First-principles data

r2SCAN+rVV10 predicts that a (01-13)-oriented surface of Li10Ca2Te3Se4 [P-3m1] has an ionization potential of 4.4 eV.
r2SCAN+rVV10 gives a (11-1)-oriented surface of Ba5Ge2N6 [C2/m] an ionization potential of 1.7 eV.
r2SCAN+U+rVV10 predicts that a (010)-oriented surface of CsMoTcO7 (cesium molybdenum technetium oxide) [Cmc21] has an ionization potential of 7.0 eV.
DFT-r2SCAN predicts that a (10-1)-oriented surface of Ag2CO3 [P21/m] has an ionization potential of 4.9 eV.
DFT-r2SCAN predicts that the (100) surface of MgSc2SnN4 [I4/mmm] has an ionization potential of 4.2 eV.
DFT-r2SCAN predicts that a (110)-oriented surface of ZrRuPo [F-43m] has an ionization potential of 3.8 eV.
DFT (LDA) predicts that the (0001) surface of K2BaO2 [P-3m1] has an ionization potential of 1.7 eV.
r2SCAN+rVV10 predicts that a (0001)-oriented surface of TlBiO3 (thallium bismuth oxide) [R-3] has an ionization potential of 5.8 eV.
r2SCAN+rVV10 predicts that the (010) surface of Ta2WSiTe6 [Pnma] has an ionization potential of 4.7 eV.
r2SCAN+rVV10 predicts that the (11-20) surface of Zn4GeTe5 [P3m1] has an ionization potential of 5.2 eV.
DFT-r2SCAN gives a (210)-oriented surface of zincblende GeC [F-43m] an ionization potential of 5.0 eV.
DFT-r2SCAN gives a (01-12)-oriented surface of RbBO2 [R-3c] an ionization potential of 4.1 eV.
r2SCAN+U+rVV10 predicts that a (0001)-oriented surface of Pb2Mn3O8 (lead manganese oxide) [R-3m] has an ionization potential of 5.2 eV.
DFT-r2SCAN predicts that the (100) surface of KBiTe2 [Fd-3m] has an ionization potential of 4.8 eV.
DFT-r2SCAN gives a (01-18)-oriented surface of ordered CaSn0.5Ge0.5Te2 [R-3m] an ionization potential of 4.5 eV.
r2SCAN+rVV10 gives a (010)-oriented surface of Nb6I13F [Aea2] an ionization potential of 5.3 eV.